First-principles data

Task: estimate the scalar-relativistic MP2 result for a free pair of neutral sodium and phosphorus atoms (lowest electronic state found, relative to the separate atoms) (remark: not checked against measurements).
Answer: interaction energy (0.35 Å apart) 1090.1 eV, interaction energy (0.4 Å apart) 795.0 eV, interaction energy (0.45 Å apart) 605.2 eV, interaction energy (0.5 Å apart) 476.9 eV, interaction energy (0.6 Å apart) 278.8 eV and interaction energy (0.7 Å apart) 161.1 eV

Q: What does B2GP-PLYP-D3(BJ)//ωB97X-D3(BJ) give for the gas-phase ion-pair dissociation e⁻ + SiH$_{3}$O → SiH$_{3}$⁺ + O⁻ + e⁻ (parent molecule: siloxy radical) (remark: not checked against measurements)?
A: The thermochemical threshold energy at 0 K is 11.14 eV.

Q: What does HSE06 give for a Cl$_\text{i}$ center in diamond (C) (charge +1) (remark: from a small supercell, whose images affect the defect strongly)?
A: The distance from Cl to C (the 2 nearest C) is 1.49 Å, the stretching force constant between Cl and C (the 2 nearest C) is 58.9 eV/Å², the distance from Cl to C (the 3rd to 4th nearest C) is 1.86 Å and the stretching force constant between Cl and C (the 3rd to 4th nearest C) is 16.4 eV/Å².

Task: estimate the ωB97M-V//ωB97X-D3(BJ) result for gaseous WOCl4 (name: tetrachlorooxotungsten).
Answer: change in the cation's energy on relaxing from the neutral's geometry -0.85 eV and change in the anion's energy on relaxing from the neutral's geometry -0.23 eV